Simulation summary

When H bound to the Nb vacancy in tetragonal Nb4N3 [I4/mmm] (energetically most favorable Nb site, H adjacent to 5 Nb) is calculated with r2SCAN, the Bader charge of H is -0.63 e and the Bader volume of H is 6.3 Å³.
We ran r2SCAN on mode I cleavage on (111) in cubic Pb (elemental lead) [Fm-3m] (cleaved between atomic layers spaced 2.88 Å apart) and found that its traction (at a rigid opening of 0.15 Å) is 2.10 GPa, its traction (at a rigid opening of 0.3 Å) is 3.05 GPa, its traction (at a rigid opening of 0.45 Å) is 3.66 GPa, its traction (at a rigid opening of 0.6 Å) is 3.91 GPa, its traction (at a rigid opening of 0.65 Å) is 3.95 GPa and its traction (at a rigid opening of 0.8 Å) is 3.81 GPa.
We ran HSE06-D3(BJ)//r2SCAN+rVV10 on the etch step (*Ge)2(*GeH)GeCl + Cl(g) → (*Ge)2GeCl2 + *GeH• (Cl• breaking the Ge-Ge dimer bond) on Ge(100)-(2×1) passivated with one H per dimer atom (two per dimer) (A = 1.28 nm² per surface cell) (remark: not checked against measurements; without the halogen atom's spin-orbit coupling) and found that its reaction energy (from the separated reactants to the product) is -1.87 eV.
We ran HSE06 ΔSCF on an O atom (bonded to 1 Hf at 1.92 Å and 1 Zr at 1.97 Å with an angle of 118°; 2.6 Å from the defect's centre; 0.4 Å into the orthorhombic Hf0.5Zr0.5O2 from the interface) at an O vacancy (charge -2; 3.0 Å into the orthorhombic Hf0.5Zr0.5O2 from the interface) in a stack of orthorhombic Hf0.5Zr0.5O2(100) on amorphous SiO2 (remark: atoms' shifts narrowly missed their lab check; one small model of the interface; the alloy is an ordered stand-in) and found that its core-level O 1s binding-energy shift (relative to the same atom without the defect) is -0.86 eV.
When the reaction Si3H8* → SiH3SiHSiH3* + H* on Co/Si-terminated CoSi(100) precovered with 3.2 Me-amd per nm² (1.56 nm² cell, Me-amd: N,N'-dimethylacetamidinate) is calculated with harmonic transition-state theory on RPBE//rev-vdW-DF2 (remark: it may split as it lands; the layer has a lower arrangement that the search missed; the barrier may be far too high, as the path may not begin at the reactant's lowest pose; the reactant is unbound in this method, so this means little), the log10 of the forward rate constant in s⁻¹ (200 °C) is -15.2, the log10 of the forward rate constant in s⁻¹ (300 °C) is -10.6 and the log10 of the forward rate constant in s⁻¹ (400 °C) is -7.4.
We ran HSE06-D3(BJ) on r2SCAN+rVV10 geometries on a bilayer of PtSSe (Se-Pt-S from the bottom) on PtS2 sliding from AbC AcB to AbC BaC stacking (sites lettered from the bottom, anions in capitals, strained to a common lattice) (remark: not checked against measurements) and found that its change in the electrostatic potential step (vacuum above minus below) is -176.7 mV and its switchable 2D polarization (half the magnitude of the change in the vertical dipole per area) is 0.782 pC/m.
When the elementary step Si2Cl6* → 2 SiCl3* on a NiSi(111) slab exposing both Ni and Si and precovered with 2.6 PF3/nm² (lateral cell area: 1.16 nm²) is calculated with optB88-vdW//rev-vdW-DF2 (remark: the same calculation in rev-vdW-DF2 missed its lab check on clean surfaces' barriers; only an estimate, as no saddle converged; further bonds break past the saddle), the activation barrier from the adsorbed reactant is 1.35 eV and the energy of the transition state relative to the gas-phase reactant is 0.67 eV.
We ran DD-RSH-CAM on Ce_{Ga} in cubic GaAl3P4 [P-43m] (chemically ordered alloy) (remark: a charge may not be stable; not checked against measurements) and found that its highest stable charge is 1 e and its lowest stable charge is 0.00 e.
We ran ωB97X-D3(BJ) on gaseous Ru(Me-amd)2(SiH2Cl)Cl(CO) (Me-amd: N,N'-dimethylacetamidinate) (remark: a species has a lower, rearranged form) and found that its dipole moment is 7.20 D.
We ran ωB97M-V/SMD//B3LYP-D4 on the first transition state in the aqueous cleavage of the Si-C bond of Si(OH)3-CH3 (a cluster model of a low-k organosilicate) by F⁻ (2 further explicit waters, etchant at 1 mol/L, associative path; at this point: Si-F forms) and found that its Si-C Wiberg bond order (bond to the leaving group) is 0.78, its intrinsic atomic orbital charge on the central Si is 1.82 e, its intrinsic atomic orbital charge on the leaving C is -0.93 e and its Si-F Wiberg bond order (forming bond) is 0.21.
We ran RPBE on rescaled r2SCAN geometries on Cl_{i} in cubic Ni3Si (trinickel silicide) [Pm-3m] (alternative low site, Cl in a 6-fold Ni environment, host Ni displaced, 1.15 Å from the nearest perfect-lattice Ni site) (remark: not checked against measurements; the small cell strains the interstitial, raising its energy) and found that its relative energy (above r2SCAN's most stable site, which has Cl next to 6 Ni; without zero-point energy) is 0.07 eV.
When a Hf_{In}-F_{i} pair in bixbyite diindium trioxide [Ia-3] (charge 0, on the In site with 6 O at 2.13 to 2.23 Å, atom: Hf with 6 O at 2.06 to 2.19 Å and 1 F at 2.10 Å, part of the defect) is calculated with HSE06 ΔSCF on r2SCAN geometries (remark: such values missed their lab check, which had only other elements; the frozen core may make Hf's shifts 10 to 20% too large), the core-level Hf 4f binding-energy shift (relative to Hf on In's site at charge +1) is -0.36 eV.
When the reaction Si-H* + Cu(hfac)(vtms) → Si-Cu(vtms)* + Hhfac (ligand exchange on a hydrogen-ended surface; vtms = vinyltrimethylsilane) on Si(100)-(2×1) with a monolayer of hydrogen (one H on every dimerized Si) (lateral cell size 1.18 nm²) is calculated with rev-vdW-DF2//r2SCAN+rVV10 (remark: not checked against measurements; crowded by its periodic images), the activation barrier (from the adsorbed state) is 0.92 eV, the transition-state energy (relative to the separated reactants) is 0.16 eV and the reverse barrier (from the adsorbed products) is 0.13 eV.
We ran HSE06 on N on O's site with added H near the interface of amorphous SiO2 on amorphous InGaZnO4 (3.0 Å into the amorphous InGaZnO4 from interface 1) (remark: one site in one model; a metastable level; the glass itself may hold the carrier; the passivant doesn't stay bonded at the defect; includes a wider rearrangement of the stack; this method missed its lab check) and found that its transition level above valence band of amorphous InGaZnO4 (+2/+1) is 2.05 eV.
We ran HISS on a Ti_{Hf}-H_{i} pair in monoclinic hafnium(IV) oxide (overall spin moment 0 μB when the defect charge is +1, 1 μB when it is 0, metastable arrangement when it is +1) (remark: this method missed its lab check) and found that its transition level above valence band (+1/0) is 3.45 eV and its transition level below conduction band (+1/0) is 3.13 eV.
When the Si-terminated HfSi(210) slab with Hf(CH2)(CH3) adsorbed (bulk axes b < c < a) is calculated with r2SCAN+rVV10//rev-vdW-DF2 (remark: the same calculation in rev-vdW-DF2 missed its lab check), the formation energy (against Hf(s), CH4(g) and H2(g)) is 1.08 eV.